Computed values

As measured, CuFeS2 (tetragonal, I-42d) has a formation enthalpy of -190.4 kJ/mol, or -0.4933 eV/atom (298 K). CuFeS2 in P-4m2 was studied in WC (remark: doubtful), where its formation energy from the elements equals -0.31 eV atom⁻¹.